{"formula": "cubic BaCl2", "case": "pressurized to 6 GPa", "xc": "DFT (PBEsol)", "electron band mass [m_0]": 0.80}